Calculated properties

compound  symmetry  system  theory  remark  result  experiment
Al4CuPdY2  No. 38  substitutional Au impurity at the Cu site, substitution level 1/4  PBEsol  -  mean density of states in a window of roughly ±0.4 eV centred on EF 0.345 states/eV per atom  -
BHf4N3  No. 221  neutral missing Hf atom (next to 6 N), calculated in a cell of 32 atoms  LDA  -  mean density of states in a window of roughly ±0.4 eV centred on EF 0.211 states/eV per atom  -
Cu2Pd8Pt  No. 12  -  EAM (force field)  -  G_VRH 53.37 GPa; Hill Young's modulus EH 145.7 GPa; maximum zone-centre phonon frequency ω_max of the modelled cell 212.2 cm^-1; Poisson's ratio νH in the Hill approximation 0.365; aggregate compressional wave velocity VP 4.496 km/s; polycrystalline shear wave velocity 2.073 km/s  -
In3Te(110) slab  No. 123  film 8.3 angstroms in thickness  HSE03  -  work function φ 4.28 eV  -
AuS4V2(110) slab  No. 44  film 12.3 angstroms in thickness  r²SCAN+SOC  doubtful: it includes the strain energy of another functional's geometry  γ_surf 0.93 J m⁻²  -
CsLuTe2  No. 166  -  PBEsol  -  enthalpy of formation -1.32 eV/atom  -
La2O3  R-3c  (0001) surface, 10.3 Å film  r2SCAN  -  calculated VBM–CBM gap 2.33 eV  bulk La2O3 (P-3m1): band gap 5.4 eV
CaGePd2Si  No. 107  -  PET-OMAD-S (machine-learned potential)  -  elastic modulus C44 44.24 GPa; Poisson's ratio νH in the Hill approximation 0.343; aggregate compressional wave velocity VP 4.657 km/s; polycrystalline shear wave velocity 2.276 km/s; Debye temperature from elastic constants 292.4 K  -
Ba3RuFe2O9  P-3m1  neutral Fe vacancy, 30-atom cell  r2SCAN  -  average displacement of first-nearest-neighbor atoms away from the defect site 0.222 Å; largest host-atom relaxation distance 0.268 Å  -
AlCu3La2(10-10) slab  No. 194  film 9.6 angstroms in thickness  vdW-DF2  doubtful: it includes the strain energy of another functional's geometry  γ_surf 0.90 J m⁻²  -
Cu6MgSc5  No. 71  -  optPBE-vdW  doubtful: it includes the strain energy of another functional's geometry  enthalpy of formation -0.28 eV/atom  -
Ag4Ti3  No. 139  -  r2SCAN  -  mean density of states in a window of roughly ±0.4 eV centred on EF 0.559 states/eV per atom; degree of spin polarisation around EF 5.86 %; maximum atom-resolved spin moment 0.742 Bohr magnetons  -